Simulation summary

trigonal Pt2Ti2SSe7 (space group P3m1), neutral Pt monovacancy (site 2 of 2), supercell of 36 atoms / mBEEF (remark: doubtful: the average over energy may be far from the value at the Fermi level itself, and can even change the other way) / average DOS within approximately ±0.4 eV of the Fermi level: 0.329 states/eV per atom
rhombohedral Y8As4PSe3 (space group R-3m), neutral Y monovacancy (next to 3 As, 1 P and 2 Se), supercell of 32 atoms / HISS / average DOS within approximately ±0.4 eV of the Fermi level: 0.162 states/eV per atom
Au2InSn3 (space group P-6m2), Sb substituting for Sn (site 4 of 4), 1 in 18 / r2SCAN+D3(BJ)-ATM / average DOS within approximately ±0.4 eV of the Fermi level: 0.416 states/eV per atom
rhombohedral ZnSnGe2O6 (space group R3), neutral Zn monovacancy, supercell of 40 atoms / DFT (r2SCAN) / average DOS within approximately ±0.4 eV of the Fermi level: 0.091 states/eV per atom
trigonal W3NbSe7Te (space group P3m1) / rVV10 / average DOS within approximately ±0.4 eV of the Fermi level: 0.309 states/eV per atom
orthorhombic Ag3SiTe4 (space group Pmn21), neutral Ag monovacancy (site 1 of 2), supercell of 32 atoms / WC / average DOS within approximately ±0.4 eV of the Fermi level: 0.575 states/eV per atom
tetragonal Ga2InPtLa (space group P4/nmm) / r2SCAN+SOC / average DOS within approximately ±0.4 eV of the Fermi level: 0.413 states/eV per atom
tetragonal AlGa4Cu3La2 (space group P-4m2), Hf at the La position, 1 of 8 replaced / DFT (PBEsol) / average DOS within approximately ±0.4 eV of the Fermi level: 0.444 states/eV per atom